Simulation summary

* Mo thermal ALD process MoO2I2/1,3-cyclohexadiene on Mo(110), doses: 10 Pa for 2 s then 100 Pa for 10 s, with 5 s purges, chd: 1,3-cyclohexadiene: a mean-field microkinetic model on RPBE//rev-vdW-DF2 (worse than guessing on published processes) (remark: this model missed its lab check; saturation is unsure, as dense layers rebuild the surface; no growth of Mo; that may be false, as this functional puts deposition too far uphill) net GPC (Mo, 100 °C) 0.00 atoms/nm², net GPC (Mo, 200 °C) 0.00 atoms/nm², net GPC (Mo, 300 °C) 0.00 atoms/nm², net GPC (Mo, 400 °C) 0.00 atoms/nm²